Ba₂Ir₃O₉ (I23, No. 197) by r2SCAN -> mass per unit volume 7.82 g/cm³, decomposition energy ΔE_d (compound minus competing phases) -6 meV atom⁻¹, cohesive energy 5.24 eV per atom, total density of states (TDOS) at E_F 0.33 per eV per atom
La₂Sb₄Zn (P-4m2, No. 115) by PBEsol -> mass per unit volume 7.16 g/cm³, decomposition energy ΔE_d (compound minus competing phases) -41 meV atom⁻¹, total density of states (TDOS) at E_F 0.36 per eV per atom
Be₄GeTe₅ (P3m1, No. 156) by r2SCAN+rVV10 -> mass per unit volume 5.29 g/cm³, decomposition energy ΔE_d (compound minus competing phases) 31 meV atom⁻¹, cohesive energy 3.56 eV per atom
10H-zinc sulfide (P6₃mc, No. 186) by r2SCAN -> mass per unit volume 4.13 g/cm³, decomposition energy ΔE_d (compound minus competing phases) -599 meV atom⁻¹, cohesive energy 3.19 eV per atom; vs measured: ZnS (phase not stated): cohesive energy 3.16 eV per atom; ZnS (wurtzite, P63mc): density 4.09 g/cm³ (natural mineral)
Mo₃O₈Zn₂ (P6₃mc, No. 186) by r2SCAN+U -> mass per unit volume 6.35 g/cm³, decomposition energy ΔE_d (compound minus competing phases) 94 meV atom⁻¹
F₅Hg₂Te (Cm, No. 8) by r2SCAN+rVV10 -> mass per unit volume 6.86 g/cm³, decomposition energy ΔE_d (compound minus competing phases) 20 meV atom⁻¹, cohesive energy 2.78 eV per atom, total density of states (TDOS) at E_F 0.02 per eV per atom
FeTeTh (F-43m, No. 216) by r2SCAN -> mass per unit volume 10.10 g/cm³, decomposition energy ΔE_d (compound minus competing phases) 480 meV atom⁻¹, cohesive energy 4.64 eV per atom
trirutile-type magnesium tantalate by r2SCAN -> mass per unit volume 7.81 g/cm³, decomposition energy ΔE_d (compound minus competing phases) 6 meV atom⁻¹, cohesive energy 6.99 eV per atom
ordered BaSn₂Te₂.₅S₀.₅ (P-3m1, No. 164) by r2SCAN+rVV10 -> mass per unit volume 5.82 g/cm³, decomposition energy ΔE_d (compound minus competing phases) 36 meV atom⁻¹, cohesive energy 3.74 eV per atom
MgTe₂Y (P-3m1, No. 164) by vdW-DF-cx -> mass per unit volume 5.56 g/cm³, decomposition energy ΔE_d (compound minus competing phases) 38 meV atom⁻¹, total density of states (TDOS) at E_F 0.37 per eV per atom
Be₅CO₅ (Cm, No. 8) by r2SCAN -> mass per unit volume 2.99 g/cm³, decomposition energy ΔE_d (compound minus competing phases) 237 meV atom⁻¹, cohesive energy 6.18 eV per atom
Cl₂F₂K₂Sn (Pnma, No. 62) by r2SCAN+rVV10 -> mass per unit volume 3.03 g/cm³, decomposition energy ΔE_d (compound minus competing phases) 23 meV atom⁻¹, cohesive energy 3.73 eV per atom
In₈O₈Pb (Fm-3m, No. 225) by PBEsol -> mass per unit volume 6.86 g/cm³, decomposition energy ΔE_d (compound minus competing phases) 187 meV atom⁻¹, total density of states (TDOS) at E_F 0.44 per eV per atom
FeGa₃N₄ (Pmm2, No. 25) by r2SCAN -> mass per unit volume 5.83 g/cm³, decomposition energy ΔE_d (compound minus competing phases) 55 meV atom⁻¹, cohesive energy 4.49 eV per atom
BCu₃S₄ (I-42m, No. 121) by r2SCAN -> mass per unit volume 4.37 g/cm³, decomposition energy ΔE_d (compound minus competing phases) -18 meV atom⁻¹, cohesive energy 4.10 eV per atom, total density of states (TDOS) at E_F 0.59 per eV per atom
Nb2CN (R-3m) by r2SCAN -> mass per unit volume 7.94 g/cm³, decomposition energy ΔE_d (compound minus competing phases) 61 meV atom⁻¹, cohesive energy 7.25 eV per atom, total density of states (TDOS) at E_F 0.29 per eV per atom
spinel lithium tetrachlorozincate by r2SCAN -> mass per unit volume 2.67 g/cm³, decomposition energy ΔE_d (compound minus competing phases) -4 meV atom⁻¹, cohesive energy 3.18 eV per atom
Cu₂Nb₄O₁₁ (Cc, No. 9) by r2SCAN+U -> mass per unit volume 5.30 g/cm³, decomposition energy ΔE_d (compound minus competing phases) 31 meV atom⁻¹
Co₅Hf₄LiSb₄Te₂Ti (P3m1, No. 156) by r2SCAN -> mass per unit volume 9.26 g/cm³, decomposition energy ΔE_d (compound minus competing phases) 31 meV atom⁻¹, cohesive energy 4.83 eV per atom
Ag2AuPSe4 (Pmn21) by r2SCAN -> mass per unit volume 6.52 g/cm³, decomposition energy ΔE_d (compound minus competing phases) 58 meV atom⁻¹, cohesive energy 2.93 eV per atom
O₁₁SnSrV₂W (Pc, No. 7) by r2SCAN -> mass per unit volume 4.73 g/cm³, cohesive energy 5.86 eV per atom
Y7Cu2P3S5 (P3m1) by r2SCAN -> mass per unit volume 4.84 g/cm³, decomposition energy ΔE_d (compound minus competing phases) 93 meV atom⁻¹, cohesive energy 5.48 eV per atom, total density of states (TDOS) at E_F 0.25 per eV per atom
FeO₃Sb (Cm, No. 8) by r2SCAN+U -> mass per unit volume 5.47 g/cm³, decomposition energy ΔE_d (compound minus competing phases) 73 meV atom⁻¹
Be₁₃Cu₂Te₁₄ (Pm, No. 6) by r2SCAN -> mass per unit volume 5.20 g/cm³, decomposition energy ΔE_d (compound minus competing phases) 28 meV atom⁻¹, cohesive energy 3.46 eV per atom
AlIrSc₂ (Fm-3m, No. 225) by r2SCAN -> mass per unit volume 7.24 g/cm³, decomposition energy ΔE_d (compound minus competing phases) 97 meV atom⁻¹, cohesive energy 5.48 eV per atom, total density of states (TDOS) at E_F 0.32 per eV per atom
BaGaKMgS₄ (I-4, No. 82) by r2SCAN -> mass per unit volume 3.23 g/cm³, cohesive energy 3.98 eV per atom
AlBeCdCuTe₄ (I-4, No. 82) by r2SCAN+rVV10 -> mass per unit volume 5.48 g/cm³, decomposition energy ΔE_d (compound minus competing phases) 11 meV atom⁻¹, cohesive energy 3.32 eV per atom
BeGeP₂ (Pmma, No. 51) by r2SCAN -> mass per unit volume 3.41 g/cm³, decomposition energy ΔE_d (compound minus competing phases) 87 meV atom⁻¹, cohesive energy 3.87 eV per atom
Cs₄KNiO₄ (P2₁/c, No. 14) by r2SCAN+U -> mass per unit volume 4.45 g/cm³, decomposition energy ΔE_d (compound minus competing phases) 16 meV atom⁻¹
AuCsP (C2/m, No. 12) by r2SCAN -> mass per unit volume 6.49 g/cm³, decomposition energy ΔE_d (compound minus competing phases) 53 meV atom⁻¹, cohesive energy 3.05 eV per atom
FeHfTe (F-43m) by r2SCAN -> mass per unit volume 11.03 g/cm³, decomposition energy ΔE_d (compound minus competing phases) 282 meV atom⁻¹, cohesive energy 4.77 eV per atom
K3Li4Lu7SnO16 (R3m) by HSE06 -> mass per unit volume 6.56 g/cm³, decomposition energy ΔE_d (compound minus competing phases) 67 meV atom⁻¹